Simulation summary

r2SCAN gives the (121) surface of Mg6Pt5Zn (space group P2/m) (slab: large) a ΔE_ads(CO) at the r²SCAN level of -1.231 eV.
r2SCAN predicts that trigonal Ti2CaN3(01-12) (space group P-3m1) (slab: large) has a ΔE_ads(CO) at the r²SCAN level of -1.19 eV.
r2SCAN predicts that monoclinic Nb2Zr2C3(31-1) (space group C2/m) has a ΔE_ads(CO) at the r²SCAN level of -2.389 eV.
r2SCAN gives rhombohedral NbHfC2(10-14) (space group R-3m) a ΔE_ads(CO) at the r²SCAN level of -0.796 eV.
r2SCAN gives the (10-14) surface of HfTaC2 (space group R-3m) a ΔE_ads(CO) at the r²SCAN level of -0.802 eV.
r2SCAN gives orthorhombic GaTi2Si3(113) (space group Amm2) a ΔE_ads(CO) at the r²SCAN level of -1.42 eV.
r2SCAN predicts that the (10-10) surface of Zr2PbN (space group P63/mmc) (slab: large) has a ΔE_ads(CO) at the r²SCAN level of -1.659 eV.
r2SCAN gives rhombohedral Zr8C4O3(01-12) (space group R-3m) (slab: large) a ΔE_ads(CO) at the r²SCAN level of -3.984 eV.
r2SCAN predicts that rock-salt zirconium mononitride(100) (slab: large) has a ΔE_ads(CO) at the r²SCAN level of -1.093 eV.
r2SCAN gives tetragonal AlRu4Si3 (space group I4/mmm) a ΔE_ads(CO) at the r²SCAN level of -2.048 eV.
r2SCAN predicts that hexagonal Sn3Pt2(0001) (space group P6_3/mmc) (slab: large) has a ΔE_ads(CO) at the r²SCAN level of -0.41 eV.
r2SCAN gives the (01-11) surface of Ti2W (space group P-3m1) a ΔE_ads(CO) at the r²SCAN level of -3.251 eV.